Calculated properties

Task: estimate the r2SCAN result for Na3TlSnSe4 (P-43m, No. 215).
Answer: formation enthalpy -0.85 eV/atom